compound; case; theory; remark; bond dissociation energy at 0 K [eV]
gas-phase dissociation AlMeI2 → AlMeI + I; -; r2SCAN-D4//ωB97X-D3(BJ); not checked against measurements; 3.46
gas-phase bond fission of CH2ClCH2Cl yielding CH2ClCH2 + Cl; parent molecule: 1,2-dichloroethane; r2SCAN-D4//ωB97X-D3(BJ); not checked against measurements; 3.37